Simulation summary

Y3RuIn3Ge2 [No. 189] by DFT (r2SCAN) => Vzz(Y) -3.17 ×10²¹ V/m², quadrupole asymmetry parameter for yttrium 0.94, Vzz(Ru) 4.95 ×10²¹ V/m², quadrupole asymmetry parameter for ruthenium 0.00, size of the Ru NMR quadrupolar coupling CQ 55.0 MHz, highest pure quadrupole resonance frequency of ruthenium 16.5 MHz
RbLiNpSe3 [No. 11] by r2SCAN+rVV10 shifted to the HSE06 gap => computed E_onset − Eg 0.08 eV, direct absorption onset at α = 10 μm⁻¹ 3.12 eV, optical absorption coefficient for vertical transitions at a wavelength of 589 nm 0.00 per μm, limiting efficiency of a 0.5-micrometre-thick solar cell based on the direct absorption spectrum 17.6 %
Sc2IrAl8 [No. 123] by DFT (r2SCAN) => unscreened Drude ħω_p 4.55 eV, lowest bare plasma energy over all polarisations 3.30 eV, position of the lowest plasmon resonance 16.43 eV, opaque-surface solar absorptance α_sol 42 %, VLT (10 nm film) 18 %, width of the energy range where the principal components of Re ε differ in sign 0.00 eV
Hf2ZrSnN [Cmcm] by DFT (r2SCAN) => free-carrier plasma frequency 3.53 eV, root-mean-square Fermi velocity 4.39 ×10⁵ m/s, ρ0λ product 18.3 ×10⁻¹⁶ Ω m², minimum plasma frequency 2.26 eV, largest principal plasma frequency 4.89 eV, ρλ product along the best axis 9.98 ×10⁻¹⁶ Ω m²